Q: What does PBEsol on HSE06 geometries give for Cl on O's site next to interstitial H in monoclinic ZrO2 [P21/c] (charge +1, spin 1/2, on the O site with 3 Zr at a mean 2.09 Å, about C1 symmetry, nucleus: Zr with 6 O at 2.11 to 2.27 Å and 1 Cl at 2.44 Å, with the most spin) (remark: hardly checked against measurements for such a metal; this charge is never the stable one; the orbital term is left out, and may be large; the isotropic part lacks core polarization)?
A: The ⁹¹Zr anisotropic hyperfine coupling constant b (A∥ = a + 2b) is 10.1 MHz.

Task: estimate the r2SCAN on HSE06 geometries result for the F–Sc complex (F(O)–Sc(Hf)) in ordered Hf0.5Zr0.5O2 [Pc, No. 7] (polar orthorhombic phase, Hf and Zr in alternate (001) planes, charge +1, spin 1/2, on the O site with 2 Hf and 1 Zr at a mean 2.11 Å, about C1 symmetry, nucleus: Zr with 7 O at 2.09 to 2.24 Å, 2.16 Å from the atom with the most spin) (remark: a lower, rearranged state exists; the isotropic part lacks core polarization; in a test radical the isotropic part was over 25% off the all-electron value).
Answer: ⁹¹Zr anisotropic hyperfine coupling constant b (A∥ = a + 2b) 0.51 MHz